DFT results

Calculations on Nb (space group Im-3m) with r2SCAN (remark: not checked against measurements; the phonons aren't converged) yield a product ρλ of resistivity and mean free path (constant mean free path) of 3.96 ×10⁻¹⁶ Ω m².

Calculations on the solute Ru on the (100) surface of Cu (space group Fm-3m) (unreconstructed, with the step along [011], on the vicinal (9 -1 1) surface with terraces 11.4 Å wide, one Ru per 7.6 Å of step, with Ru as an adatom on the terrace) with PBEsol yield a magnetic moment of Ru of 1.6 μB.

Calculations on the (153) surface plane of titanium nitride (space group No. 225) (unreconstructed, vicinal to N-ended (111), second lowest-energy edge termination in PBEsol at midway chemical potentials, whose least coordinated atom is N with 2 neighbours, stoichiometric) with RPBE on rescaled PBEsol geometries (remark: not checked against measurements; a single point with large forces left, so relaxing it would change the energy; may include a rearrangement that the flat terrace's cell can't make) yield a surface energy (chemical potentials midway between the pure elements' limits) of 3.0 J/m2.

Calculations on a substitutional Pb impurity at the Ga site in cubic gallium arsenide (charge +1) with PBEsol (remark: from a small supercell, whose images affect the defect strongly) yield a distance from Pb to As (the 4 nearest As) of 2.67 Å and a stretching force constant between Pb and As (the 4 nearest As) of 6.3 eV/Å².

Calculations on the electron-induced dipolar dissociation of gaseous RuH(CO)2 into H⁻ and Ru(CO)2⁺ with PBE0-D3(BJ)//ωB97X-D3(BJ) (remark: not checked against measurements) yield a thermochemical threshold energy at 0 K of 9.51 eV.

Calculations on tetragonal Fe-doped PbTiO3 with the Fe_Ti–V_O pair sitting at its 180° (100) domain wall (with a and b clamped to SrTiO3, charge +1, defect at (0.5, 0.5, 0.5) and (0.5, 0, 0.5) of the non-polar parent's cell, one defect per 65 Å² of wall, wall moving held flat) with HSE06 on r2SCAN+rVV10 geometries (remark: not checked against measurements; may not be converged with the cell's length) yield a barrier for the same area of wall without the defect of 0.402 eV.

With r2SCAN, we obtain for a Si vacancy near the interface of SiO2 on 4H-SiC(11-20) (5.3 Å into the 4H-SiC from interface 2, at a site bonded to 4 C) (remark: one site in one model; shallow levels aren't counted; the defect moves or rebonds away from this site) a stable charge with the Fermi level at the VBM of 4H-SiC of 2 e and a stable charge with the Fermi level at the CBM of 4H-SiC of -3 e.

With PBEsol ΔSCF on r2SCAN+rVV10 geometries, we obtain for an O atom (in C6H15O3Si; bonded to C and Si; accepting an H bond from O; one of 3 alike) of the adsorbed product of the step O-H* + Si(OEt)4 → O-Si(OEt)3* + EtOH on hydroxyl-covered (0001) face of alpha-Al2O3 bearing 15.3 bridged OH groups per square nanometre (coverage 0.73 per nm²) (remark: its lab check passed, but had no case like this; the product may have lower forms) a core-level O 1s binding energy (from the vacuum level of the adsorbate-free surface, calibrated to one measured line) of 536.93 eV and a core-level O 1s binding-energy shift (relative to the substrate's own line) of 2.59 eV.

With ωB97M-V with measured sublimation enthalpies, we obtain for rhodium deposition via RhH(CO)4(g) + 9/2 O3(g) → Rh(s) + 4 CO2(g) + 9/2 O2(g) + 1/2 H2O(g) (remark: this method missed its lab check) a reaction enthalpy at 298 K of -20.70 eV.

Calculations on a freestanding (100)-oriented tetragonal Hf0.5Zr0.5O2 (P42/nmc) thin film with a thickness of 8 cation layers (indexed on a 3.6 × 3.6 × 5.2 Å cell, Hf and Zr in alternate planes, 1×2 cell, bare) with LDA on r2SCAN+rVV10 geometries (remark: not checked against measurements; the film left that phase as it relaxed, and what it became depends on the search) yield an excess energy per surface area (mean of both faces, relative to the crystal) of 1.477 J/m², an energy relative to the bulk monoclinic (P21/c) phase of 512.0 meV per cation and a magnitude of the difference between its faces' vacuum levels of 0.00 eV.

Calculations on Mg-doped wurtzite ZnO with Mg on 50% of cation sites ((0001) film at -3% biaxial strain, one quasi-random Zn24Mg24O48 cell) with LDA (remark: not checked against measurements) yield a static permittivity perpendicular to c (at fixed strain) of 6.71 and a static permittivity along c (at fixed strain) of 7.26.

Calculations on the gas-phase dissociative ionization e⁻ + BMe2(CH2tBu) → BMe(CH2tBu) + CH3⁺ + 2 e⁻ with r2SCAN-D4//ωB97X-D3(BJ) (remark: not checked against measurements) yield a thermochemical threshold energy at 0 K of 14.09 eV.

With rev-vdW-DF2, we obtain for the band of the symmetric C-H stretch of CH3 bonded to Si (3 modes per cell) at the reacting site after the step O-H* + SiMe3(NMe2) → O-SiMe3* + HNMe2 on Ge(100)-2×1 saturated with one OH and one H per dimer (OH groups aligned on one side of the row) (1.3 nm² cell) (remark: the product may have lower forms) a harmonic wavenumber (intensity-weighted mean) of 2931 cm-1.

With HSE06 on r2SCAN geometries, we obtain for a Ga atom (bonded to 4 O; to 5 O without the defect; 2.07 Å from the defect) at an O vacancy holding one H (charge +1; as H on metal; the missing O was bonded to 3 Ga and 1 Zn; nearest metals Ga at 2.1 Å, Zn at 2.2 Å, Ga at 2.4 Å, Ga at 2.5 Å and Ga at 3.1 Å) in amorphous InGaZnO4 of low density (5.53 g/cm³) (remark: such values missed their lab check; a learned potential made the glass; the structure isn't a minimum in HSE06) a quadrupole coupling C_Q of ⁷¹Ga of -11.8 MHz.

With optB88-vdW//rev-vdW-DF2, we obtain for Si2H6 adsorbed on δ-Ni2Si(100) (b < a < c setting) with Ni termination (remark: the same calculation in rev-vdW-DF2 missed its lab check) an adsorption energy (negative if bound) of -2.71 eV and a formation energy (against SiH4(g) and H2(g)) of -2.58 eV.

Calculations on Co at an interstitial site in 4H-silicon carbide (space group No. 186) with HSE06 yield a distance from the Co atom to its nearest neighbour, C (charge +1) of 2.11 Å and a distance from the Co atom to its nearest neighbour, C (charge -1) of 1.99 Å.

With scalar-relativistic r2SCAN, we obtain for an isolated system of one neutral hydrogen atom and one neutral tellurium atom (lowest electronic state found, the interaction energy over the bare nuclei's repulsion) (remark: not checked against measurements) a screening function (0.25 Å apart) of 0.230, a screening function (0.3 Å apart) of 0.186, a screening function (0.35 Å apart) of 0.150, a screening function (0.4 Å apart) of 0.122, a screening function (0.45 Å apart) of 0.0997 and a screening function (0.5 Å apart) of 0.0828.

Calculations on P-for-Ti substitution at the (131) twin interface in TiSi2 with the C54 structure (one solute atom per 0.73 nm², with a the shortest axis and c the longest) with RPBE (remark: not checked against measurements) yield a Rice-Wang change in the work of separation per solute atom (negative if embrittling) (solute left where the cleavage finds it) of -1.46 eV.

Calculations on the gas-phase dissociative attachment of an electron to [ZnCl2]2 (ionic fragment: ZnCl2⁻, neutral fragment: ZnCl2) with PBE0-D3(BJ)//ωB97X-D3(BJ) (remark: not checked against measurements) yield a thermochemical threshold energy at 0 K of -0.22 eV.

Calculations on the gas-phase dissociation TiMe4⁻ → TiMe3 + CH3⁻ with ωB97M-V//ωB97X-D3(BJ) (remark: not checked against measurements) yield a dissociation energy at 0 K of 3.37 eV.

With r2SCAN-D4//ωB97X-D3(BJ), we obtain for the gas-phase dissociative ionization e⁻ + Hf(CF3)(OMe)3 → Hf(CF3)(OMe)2 + OCH3⁺ (rearranged) + 2 e⁻ (remark: not checked against measurements) a thermochemical threshold energy at 0 K of 12.68 eV.

With HSE06-D3(BJ)//r2SCAN+rVV10 with a ωB97M-V cluster correction, we obtain for the etch step (*Si)(*SiH)2SiF + HF(g) → (*SiH)2SiF2 + *SiH (HF breaking the Si-Si back bond) on (110) surface of silicon with every outermost atom terminated by a single hydrogen atom (1.25 nm² cell) (remark: not checked against measurements) an adsorption energy before reaction (negative if bound) of -0.26 eV and a reaction energy (from the separated reactants to the product) of -1.01 eV.

Calculations on gaseous RuS2 (name: ruthenium disulfide) with ωB97M-V//ωB97X-D3(BJ) (remark: a ground state's spin is unsure) yield a ground-state spin multiplicity of 3.

With a collision-limit estimate on CCSD(T)//PBE0-D3(BJ), we obtain for the gas-phase reaction CrF → Cr + F (remark: not checked against measurements; a large T1 diagnostic) a log10 of an upper bound on the high-pressure rate constant in s⁻¹ (200 °C) of -38.6, a log10 of an upper bound on the high-pressure rate constant in s⁻¹ (300 °C) of -29.3 and a log10 of an upper bound on the high-pressure rate constant in s⁻¹ (400 °C) of -22.7.

Calculations on gaseous AgCl(CO) (name: carbonylchlorosilver) with B2GP-PLYP-D3(BJ)//ωB97X-D3(BJ) (remark: not checked against measurements) yield a vertical ionization energy of 9.92 eV, an adiabatic ionization energy of 9.81 eV, a vertical electron affinity of 0.42 eV, an adiabatic electron affinity of 0.83 eV and an anion vertical detachment energy of 1.42 eV.

With r2SCAN, we obtain for an O atom (bonded to 2 Ga and 1 Zn; 2.68 Å from the defect) at interstitial H (charge -1; as H on metal; nearest metals Zn at 1.6 Å, Zn at 1.7 Å, Zn at 2.4 Å, Zn at 2.8 Å and Ga at 3.5 Å) in amorphous Ga-Zn oxide (Ga:Zn = 2:1) (remark: such values missed their lab check; a learned potential made the glass; usually not the lowest form at this charge; includes a lasting rearrangement of the glass) a quadrupole coupling C_Q of ¹⁷O of 4.07 MHz and a field-gradient asymmetry η of 0.50.

With ωB97M-V/SMD//B3LYP-D4, we obtain for the first transition state in the aqueous cleavage of the Si-N bond of Si(NH2)F2-NHSiH3 (a cluster model of silicon nitride) by acid hydrolysis with H3O⁺ (3 further explicit waters, etchant at 1 mol/L, associative path; at this point: Si-O forms) a Si-N Wiberg bond order (bond to the leaving group) of 0.90, an intrinsic atomic orbital charge on the central Si of 2.02 e and an intrinsic atomic orbital charge on the leaving N of -1.20 e.

With HSE06, we obtain for a substitutional Hf impurity at the Ca site in calcium fluoride (space group No. 225) (remark: spin-orbit coupling matters here, and is left out; less sure for a partly filled d or f shell; a charge may not be stable; the host's gap may be too narrow) a transition level above valence band (+1/0) of 8.35 eV, a transition level below conduction band (+1/0) of 1.09 eV, a transition level above valence band (0/-1) of 8.36 eV and a transition level below conduction band (0/-1) of 1.08 eV.

Calculations on gaseous IrO2Cl (name: chlorodioxoiridium) with B2GP-PLYP-D3(BJ)//ωB97X-D3(BJ) yield an electronic energy of the triplet relative to the singlet of 1.01 eV.

Calculations on a surface Ru atom (bonded to 9 Ru, and to Sn of the adsorbate; level with the adsorbate-free surface's top heavy atom) beside reacted Sn(NMe2)4 (split into C6H18N3Sn (on Ru) and C2H6N (on Ru)) on bare Ru(0001) surface (coverage 0.99 per nm²) with r2SCAN+rVV10 (remark: other products may be lower) yield a shortest bond length Ru-Ru of 2.58 Å, a longest bond length Ru-Ru of 2.82 Å and a bond length Ru-Sn (to the adsorbate) of 2.56 Å.

Calculations on triethylaluminium adsorbed on a full inhibitor layer of (dimethylamino)trimethylsilane (bound by SiMe3(NMe2) → SiC5H14N* + ½ H2; 2.0 per nm²) on pristine Mo(110) (1.54 nm² cell, gas at 10 Pa) with transition-state theory on rev-vdW-DF2//r2SCAN+rVV10 (remark: not checked against measurements; the inhibitors move aside, over an unknown barrier; with estimated vibrations) yield a log10 of the equilibrium fractional coverage by the intact molecule, ignoring reactions (250 °C) of -4.1.

Calculations on the Cu self-interstitial in copper dialuminide (space group No. 140) with PBEsol (remark: not checked against measurements) yield an effective formation energy (stoichiometric crystal at 300 °C) of 1.21 eV.